Calculated properties

Zr4RhCu3 (R-3m), Pt substituting for Rh, 1 in 4 by optB88-vdW → density of states within about 0.4 eV of the Fermi energy 0.891 states/eV per atom
Pt$_2$GaSi (P2$_1$/m) by v2-sregTM → density of states within about 0.4 eV of the Fermi energy 0.234 states/eV per atom
TiV5Sb2 (P-4m2), neutral H interstitial, 32-atom cell by DFT (PBEsol) → density of states within about 0.4 eV of the Fermi energy 1.014 states/eV per atom
Mg$_2$Pd$_8$Zn (P4/mmm) by DFT (PBEsol) → density of states within about 0.4 eV of the Fermi energy 0.732 states/eV per atom, Hill shear modulus 40.40 GPa, E$_{Hill}$ 111.0 GPa, elastic stiffness coefficient c$_{11}$ 176.7 GPa, elastic stiffness coefficient c$_{12}$ 132.1 GPa, elastic stiffness coefficient c$_{13}$ 134.6 GPa
Nb4Ag3 (P6/mmm) by DFT (PBEsol) → density of states within about 0.4 eV of the Fermi energy 0.969 states/eV per atom
ordered La$_3$GeTe$_{1.5}$S$_{0.5}$ (P$\bar{1}$) by HSE12s → density of states within about 0.4 eV of the Fermi energy 0.314 states/eV per atom
ordered Ta$_{0.4}$Nb$_{0.6}$Ru (P2/m), Hf-on-Ta substitution, 1-in-6 replacement by DFT (PBEsol) → density of states within about 0.4 eV of the Fermi energy 0.624 states/eV per atom
Sc$_2$MoGa$_5$ (I4mm), neutral Mo vacancy, simulation box of 32 atoms by DFT (PBEsol) → density of states within about 0.4 eV of the Fermi energy 0.440 states/eV per atom